When a C-on-Al substitution paired with a N-on-O substitution in alpha-Al2O3 in R-3c (charge -1, spin 1/2, about C1 symmetry, nucleus: Al with 5 O at 1.76 to 2.08 Å and 1 N at 1.99 Å, 2.96 Å from the atom with the most spin) is calculated with DD-PBE0 on HSE06 geometries (remark: this charge is never the stable one), the ²⁷Al nuclear quadrupole coupling constant (NQCC) is -5.05 MHz and the net spin within the atom's Voronoi cell is 0.021 electrons.
We ran r²SCAN on HSE06 geometries on an O-on-N substitution paired with the H interstitial in AlN (charge +1, spin 1/2, about Cs symmetry, nucleus: Al with 4 N at 1.88 to 1.90 Å, 3.96 Å from the atom with the most spin, mean of 2 alike) (remark: this charge is never the stable one; the sign means little, as η is near 1) and found that its ²⁷Al nuclear quadrupole coupling constant (NQCC) is 1.95 MHz.